With DFT-r2SCAN, we obtain for Sc6GaSn2 (space group P-62m) an absorption of a small sphere in water (400 to 700 nm) of 17 μm²/μm³ and an absorption of a small sphere in water (700 to 1350 nm) of 4.1 μm²/μm³.

Calculations on Mg3IrIn (space group P21/m) with DFT-r2SCAN yield an absorption of a small sphere in water (400 to 700 nm) of 15 μm²/μm³ and an absorption of a small sphere in water (700 to 1350 nm) of 6.3 μm²/μm³.

Calculations on ZrOs (space group Pm-3m) with DFT-r2SCAN yield an absorption of a small sphere in water (400 to 700 nm) of 7.0 μm²/μm³ and an absorption of a small sphere in water (700 to 1350 nm) of 4.0 μm²/μm³.

Calculations on Sr3Si5 (space group Cmcm) with DFT-r2SCAN yield an absorption of a small sphere in water (400 to 700 nm) of 13 μm²/μm³ and an absorption of a small sphere in water (700 to 1350 nm) of 7.0 μm²/μm³.

With DFT-r2SCAN, we obtain for TmMo6S8 (space group R-3) an absorption of a small sphere in water (400 to 700 nm) of 8.1 μm²/μm³ and an absorption of a small sphere in water (700 to 1350 nm) of 1.1 μm²/μm³.

Calculations on Ba2CaAu4Ga3 (space group P-4m2) with DFT-r2SCAN yield an absorption of a small sphere in water (400 to 700 nm) of 25 μm²/μm³ and an absorption of a small sphere in water (700 to 1350 nm) of 5.9 μm²/μm³.

Calculations on Cu5Au2Si (space group I4/mmm) with DFT-r2SCAN yield an absorption of a small sphere in water (400 to 700 nm) of 23 μm²/μm³ and an absorption of a small sphere in water (700 to 1350 nm) of 3.6 μm²/μm³.

With DFT-r2SCAN, we obtain for BaIrZnIn2 (space group P4/mmm) an absorption of a small sphere in water (400 to 700 nm) of 11 μm²/μm³ and an absorption of a small sphere in water (700 to 1350 nm) of 3.9 μm²/μm³.

With DFT-r2SCAN, we obtain for Pd3Bi2Se2 (space group I213) an absorption of a small sphere in water (400 to 700 nm) of 15 μm²/μm³ and an absorption of a small sphere in water (700 to 1350 nm) of 5.7 μm²/μm³.

With DFT-r2SCAN, we obtain for ZrFe4B2 (space group P42/mnm) an absorption of a small sphere in water (400 to 700 nm) of 15 μm²/μm³ and an absorption of a small sphere in water (700 to 1350 nm) of 4.6 μm²/μm³.

Calculations on ZrCu6Si2 (space group P4/mmm) with DFT-r2SCAN yield an absorption of a small sphere in water (400 to 700 nm) of 17 μm²/μm³ and an absorption of a small sphere in water (700 to 1350 nm) of 4.6 μm²/μm³.

With DFT-r2SCAN, we obtain for VCu2 (space group I4/mmm) an absorption of a small sphere in water (400 to 700 nm) of 14 μm²/μm³ and an absorption of a small sphere in water (700 to 1350 nm) of 5.7 μm²/μm³.

With DFT-r2SCAN, we obtain for PdAuSe2 (space group R-3m) an absorption of a small sphere in water (400 to 700 nm) of 21 μm²/μm³ and an absorption of a small sphere in water (700 to 1350 nm) of 7.4 μm²/μm³.

Calculations on Mg3Ag7Zn2 (space group I4/mmm) with DFT-r2SCAN yield an absorption of a small sphere in water (400 to 700 nm) of 19 μm²/μm³ and an absorption of a small sphere in water (700 to 1350 nm) of 0.86 μm²/μm³.

Calculations on Mg2Rh12B7 (space group P-6) with DFT-r2SCAN yield an absorption of a small sphere in water (400 to 700 nm) of 15 μm²/μm³ and an absorption of a small sphere in water (700 to 1350 nm) of 3.9 μm²/μm³.

Calculations on CaLaPt2As2 (space group P-3m1) with DFT-r2SCAN yield an absorption of a small sphere in water (400 to 700 nm) of 18 μm²/μm³ and an absorption of a small sphere in water (700 to 1350 nm) of 6.8 μm²/μm³.

With DFT-r2SCAN, we obtain for AuSn (space group Pnma) an absorption of a small sphere in water (400 to 700 nm) of 9.1 μm²/μm³ and an absorption of a small sphere in water (700 to 1350 nm) of 2.4 μm²/μm³.

Calculations on Sc3Ir2In3 (space group P-62m) with DFT-r2SCAN yield an absorption of a small sphere in water (400 to 700 nm) of 17 μm²/μm³ and an absorption of a small sphere in water (700 to 1350 nm) of 5.2 μm²/μm³.

With DFT-r2SCAN, we obtain for TiFe2Co5 (space group I4/mmm) an absorption of a small sphere in water (400 to 700 nm) of 8.5 μm²/μm³ and an absorption of a small sphere in water (700 to 1350 nm) of 5.0 μm²/μm³.

Calculations on LaMg9Rh2 (space group I41/amd) with DFT-r2SCAN yield an absorption of a small sphere in water (400 to 700 nm) of 20 μm²/μm³ and an absorption of a small sphere in water (700 to 1350 nm) of 4.6 μm²/μm³.

Calculations on PdIn2Ga3 (space group P63/mmc) with DFT-r2SCAN yield an absorption of a small sphere in water (400 to 700 nm) of 6.4 μm²/μm³ and an absorption of a small sphere in water (700 to 1350 nm) of 1.4 μm²/μm³.

With DFT-r2SCAN, we obtain for NiRh2Zn4 (space group I4/mmm) an absorption of a small sphere in water (400 to 700 nm) of 22 μm²/μm³ and an absorption of a small sphere in water (700 to 1350 nm) of 4.1 μm²/μm³.

Calculations on TiCoRhSn (space group F-43m) with DFT-r2SCAN yield an absorption of a small sphere in water (400 to 700 nm) of 7.2 μm²/μm³ and an absorption of a small sphere in water (700 to 1350 nm) of 2.5 μm²/μm³.

Calculations on Ca2LaSn (space group P4/mmm) with DFT-r2SCAN yield an absorption of a small sphere in water (400 to 700 nm) of 20 μm²/μm³ and an absorption of a small sphere in water (700 to 1350 nm) of 7.0 μm²/μm³.